Simulation summary

Compound, Case, Functional, Bader charge of W (ground state) [e], "Bader charge of W (with the core hole, counting its charge) [e]"
pristine W(110), "surface W atom (bonded to H and 10 W, and to 2 C and Ru of the adsorbate; 0.3 Å above the adsorbate-free surface's top heavy atom) beside intact adsorbed RuCpEt(CO)2, adsorption density 0.88 nm⁻²", r²SCAN on r²SCAN+rVV10 geometries, 0.51, -0.05